Calculated properties

With transition-state theory on r2SCAN+rVV10, we obtain for a stepped Pt(100) surface with a single Ni adatom at a close-packed step (remark: this method missed its lab check on barriers; the prefactor is assumed, and may be tenfold off) a Γ_ex per path for step descent at 25 °C of 0.0053 s⁻¹, a Γ_ex per path for step descent at 100 °C of 5.2 s⁻¹, a Γ_ex per path for step descent at 250 °C of 13000 s⁻¹ and a Γ_ex per path for step descent at 400 °C of 1e+06 s⁻¹.
Calculations on an individual In adatom at the Al(111) B-step with triangular microfacets with transition-state theory on PBEsol with r2SCAN+rVV10's prefactor (remark: the same calculation in r2SCAN+rVV10 missed its lab check on barriers; the prefactor is assumed, and may be tenfold off; only a scale, as the barrier is under 3 kT) yield a Γ_ex per path for step descent at 400 °C of 1e+11 s⁻¹.
With transition-state theory on PBEsol with r2SCAN+rVV10's prefactor, we obtain for a single chromium adatom at an A-type step, with its square microfacet, on Au(111) (remark: the same calculation in r2SCAN+rVV10 missed its lab check on barriers; the prefactor is assumed, and may be tenfold off; only a scale, as the barrier is under 3 kT) a Γ_ex per path for step descent at 400 °C of 7.9e+10 s⁻¹.
With transition-state theory on r2SCAN+rVV10 with PBEsol's prefactor, we obtain for a stepped Nb(110) surface with a single Ti adatom at a close-packed step (remark: this method missed its lab check on barriers; functionals disagree on its spin; the slab's magnetism may be an artefact; the prefactor is assumed, and may be tenfold off) a Γ_ex per path for step descent at 25 °C of 940 s⁻¹, a Γ_ex per path for step descent at 100 °C of 67000 s⁻¹, a Γ_ex per path for step descent at 250 °C of 8.7e+06 s⁻¹ and a Γ_ex per path for step descent at 400 °C of 1.3e+08 s⁻¹.
With transition-state theory on RPBE, we obtain for a stepped Ni(100) surface with a single In adatom at a close-packed step (remark: the same calculation in r2SCAN+rVV10 missed its lab check on barriers; the prefactor is assumed, and may be tenfold off) a Γ_ex per path for step descent at 25 °C of 0.0010 s⁻¹, a Γ_ex per path for step descent at 100 °C of 1.2 s⁻¹, a Γ_ex per path for step descent at 250 °C of 3800 s⁻¹ and a Γ_ex per path for step descent at 400 °C of 330000 s⁻¹.
Calculations on a single ruthenium adatom at the Zn-substituted A step (square microfacet) of Ru(0001), Zn in every third edge site with transition-state theory on r2SCAN+rVV10 with PBEsol's prefactor (remark: this method missed its lab check on barriers; the adatom is metastable, as it's lower once it enters or rearranges the surface; the slab's magnetism may be an artefact; the added element's arrangement is assumed; the prefactor is assumed, and may be tenfold off) yield a Γ_ex per path for step descent at 25 °C of 110000 s⁻¹.
Calculations on a stepped Ag(100) surface with a single Pt adatom at a close-packed step with transition-state theory on PBEsol with r2SCAN+rVV10's prefactor (remark: the same calculation in r2SCAN+rVV10 missed its lab check on barriers; the adatom is metastable, as it's lower once it enters or rearranges the surface; the prefactor is assumed, and may be tenfold off) yield a Γ_ex per path for step descent at 25 °C of 200000 s⁻¹, a Γ_ex per path for step descent at 100 °C of 5.4e+06 s⁻¹, a Γ_ex per path for step descent at 250 °C of 2.2e+08 s⁻¹ and a Γ_ex per path for step descent at 400 °C of 1.8e+09 s⁻¹.
With transition-state theory on r2SCAN+rVV10, we obtain for a single hafnium adatom at an A-type step, with its square microfacet, on Ir(111) (remark: this method missed its lab check on barriers; the prefactor is assumed, and may be tenfold off) a Γ_ex per path for step descent at 25 °C of 0.58 s⁻¹, a Γ_ex per path for step descent at 100 °C of 200 s⁻¹, a Γ_ex per path for step descent at 250 °C of 150000 s⁻¹ and a Γ_ex per path for step descent at 400 °C of 5.8e+06 s⁻¹.